Computed values

Compound & System & Method & Remark & Cell length a [Å] & c [Å] \\
\hline
h-BN-like GaN with 50% Sc substitution on the cation sublattice, layers constrained to be planar & +3% biaxial strain relative to the wurtzite phase's (0001) plane, one Ga24Sc24N48 SQS cell & PBEsol & not checked against measurements & 3.482 & 4.537 \\